DFT results

bare AlN(10-10), band of the umbrella of CH3 bonded to Si (mixed with the umbrella of CH3 bonded to Al and Si; 2 modes per cell) at the reacting site after the step SiMe3(NMe2) → SiMe3* + NMe2*, 0.9 nm² cell / DFT (PBEsol) (remark: the product may have lower forms) / intensity-weighted average harmonic wavenumber 1200 1/cm
Si(100)-(2×1), with one H on each dimer atom, band of the umbrella of CH3 bonded to C (mixed with the wag of CH2 bonded to C and N; one mode per cell) at the reacting site after the step Si-H* + Hf(NEtMe)4 → Si-NEtMe* + HfH(NEtMe)3, 1.2 nm² cell / r2SCAN+rVV10 (remark: the product may have lower forms) / harmonic frequency 1389 1/cm
β-phase Si3N4 (0001) surface with areal densities of 6.0 NH2/nm² and 6.0 NH/nm², gain peak (mostly the scissor of NH2 bonded to Hf and Si; the higher in wavenumber of 2 such) in the infrared difference spectrum (after less before, reacting groups only, field normal to the surface, 20 cm-1 line width) of the step N-H* + Hf(OMe)4 → N-Hf(OMe)3* + MeOH, 1.5 nm² cell / r2SCAN+rVV10 (remark: such values missed their lab check in r2SCAN+rVV10; the product may have lower forms) / harmonic frequency 1588 1/cm
hydroxylated α-Al2O3(0001) surface with 15.3 bridging OH groups per nm², band of the bend of OH bonded to two Al (the higher in wavenumber of 2 such; 4 modes per cell) at the reacting site before the step O-H* + Hf(OMe)4 → O-Hf(OMe)3* + MeOH, 1.4 nm² cell / rev-vdW-DF2 (remark: such values missed their lab check in r2SCAN+rVV10) / intensity-weighted average harmonic wavenumber 926 1/cm
low-cristobalite SiO2(101) (single-silanol coverage: 4.9 nm⁻²), band of the Si-O stretch of O bonded to Hf and Si (mixed with the Hf-O stretch of O bonded to Hf and Si; one mode per cell) at the reacting site before the step Hf-O-H* + ZrCl4 → Hf-O-ZrCl3* + HCl (earlier: HfCl4 binds at O-H and loses Cl as HCl, then H2O replaces the grafted group's Cl with OH, releasing HCl (three times)), 1.6 nm² cell / r2SCAN+rVV10 (remark: such values missed their lab check in r2SCAN+rVV10) / harmonic frequency 1052 1/cm / harmonic wavenumber with deuterium substituted for hydrogen 1046 1/cm
gaseous SnBr3⁻, singlet, anion of: tin tribromide / ωB97X-D3(BJ) / harmonic frequency 1 of 6 (lowest to highest) 63 1/cm / harmonic frequency 2 of 6 (lowest to highest) 64 1/cm / harmonic frequency 3 of 6 (lowest to highest) 84 1/cm / harmonic frequency 4 of 6 (lowest to highest) 205 1/cm / harmonic frequency 5 of 6 (lowest to highest) 205 1/cm / harmonic frequency 6 of 6 (lowest to highest) 224 1/cm
InGaZnO4 (No. 10), substitutional Si on the Ga site adjacent to substitutional Al on the Ga site, Ga and Zn ordered in rows, charge +1, C1 but nearly Cs symmetry, local vibrational mode: the highest of 6, mainly a stretch of O-Si / HSE06 at r2SCAN's lattice (remark: its lab check passed, but had no case like this) / harmonic vibrational frequency 917 1/cm
hydroxylated m-HfO2(-111) (2.3 terminal OH and 2.3 μ-OH per nm²), band of the bend of CH bonded to two C (mixed with the C-C stretch of CH bonded to two C; the highest in wavenumber of 9 such; one mode per cell) at the reacting site after the step OH* + aniline → NHPh* + H2O, 1.3 nm² cell / DFT (PBEsol) (remark: such values missed their lab check in r2SCAN+rVV10; the product may have lower forms) / harmonic frequency 1467 1/cm
4H-SiC (No. 186), vacant C site adjacent to a Si-on-C antisite, 4H polytype, charge +2, C1 symmetry, local vibrational mode: the 2nd highest of 2, in a phonon gap / PBEsol at r2SCAN's lattice (remark: its lab check passed, but had no case like this) / harmonic vibrational frequency 625 1/cm
2H-WSe2 (P63/mmc), P on Se's site next to a vacancy of Se, 2H polytype, at the measured lattice, charge 0, C3v symmetry, local vibrational mode: the 2nd highest of 2, 2-fold degenerate / r2SCAN meta-GGA / harmonic vibrational frequency 387 1/cm / harmonic vibrational wavenumber (fewer displacements, as in the comparison of functionals) 389 1/cm
gaseous GeHFCl⁻, singlet, anion of: chlorofluorogermyl radical / ωB97X-D3(BJ) / harmonic frequency 1 of 6 (lowest to highest) 168 1/cm / harmonic frequency 2 of 6 (lowest to highest) 295 1/cm / harmonic frequency 3 of 6 (lowest to highest) 550 1/cm / harmonic frequency 4 of 6 (lowest to highest) 670 1/cm / harmonic frequency 5 of 6 (lowest to highest) 735 1/cm / harmonic frequency 6 of 6 (lowest to highest) 1773 1/cm
clean Ru(0001) surface, band of the C-H stretch of CH3 bonded to N (the 4th highest in wavenumber of 5 such; 2 modes per cell) at the reacting site after the step Hf(NMe2)4 → Hf(NMe2)3* + NMe2*, 1.0 nm² cell / DFT (PBEsol) (remark: such values missed their lab check in r2SCAN+rVV10; the product may have lower forms) / intensity-weighted average harmonic wavenumber 2668 1/cm